Compound; Symmetry; Theory; Result
Ba3MgNp2O9; No. 5; r2SCAN+U; "nearest neighbours (Np–O) 2.05 Å; nearest neighbours (Mg–O) 2.10 Å; nearest neighbours (Ba–O) 2.86 Å"
La2BiH3; C2/m; r²SCAN; "nearest neighbours (H–H) 2.26 Å; nearest neighbours (La–H) 2.32 Å; nearest neighbours (La–Bi) 3.32 Å"
Hf4AuSi4; C2/m; r²SCAN; "nearest neighbours (Si–Si) 2.37 Å; nearest neighbours (Au–Si) 2.49 Å; nearest neighbours (Hf–Si) 2.68 Å"
Hf4CoNi3; No. 25; r²SCAN; "nearest neighbours (Ni–Ni) 2.60 Å; nearest neighbours (Hf–Co) 2.64 Å; nearest neighbours (Hf–Ni) 2.64 Å"
Li2SrUTe4; P2/m; r2SCAN+rVV10; "nearest neighbours (Li–Te) 3.00 Å; nearest neighbours (U–Te) 3.02 Å; nearest neighbours (Sr–Te) 3.25 Å"
Rb3AmO4; No. 13; r²SCAN; "nearest neighbours (Am–O) 2.06 Å; nearest neighbours (Rb–O) 2.69 Å"
α-MnC2O4·2H2O; -; r2SCAN+U+rVV10; "nearest neighbours (H–O) 0.98 Å; nearest neighbours (C–O) 1.25 Å; nearest neighbours (Mn–O) 2.17 Å"
LaHfPd2; No. 166; r²SCAN; "nearest neighbours (Hf–Pd) 2.73 Å; nearest neighbours (La–Pd) 3.18 Å"
KLiHg2Cl6; No. 148; r2SCAN+rVV10; "nearest neighbours (Li–Cl) 2.58 Å; nearest neighbours (Hg–Cl) 2.62 Å; nearest neighbours (K–Cl) 3.12 Å"
BaCuAl6; P4/mmm; r²SCAN; "nearest neighbours (Cu–Al) 2.58 Å; nearest neighbours (Al–Al) 2.66 Å; nearest neighbours (Ba–Al) 3.39 Å"
LiSnF3; No. 160; r²SCAN; "nearest neighbours (Li–F) 1.92 Å; nearest neighbours (Sn–F) 2.13 Å"
Hf3Pt4Si4; No. 71; r²SCAN; "nearest neighbours (Pt–Si) 2.35 Å; nearest neighbours (Hf–Si) 2.77 Å"